DFT results

Pd₄La₂GeAs₃ (C222), Si_As (5-fold site), 1 in every 9 substituted | HSE06 | density of states within about 0.4 eV of the Fermi level 0.334 states/eV per atom
potassium difluoroiodate (Pca2₁), (100) face, d_slab = 4.1 Å | r2SCAN+D4 | surface energy 0.2 J/m²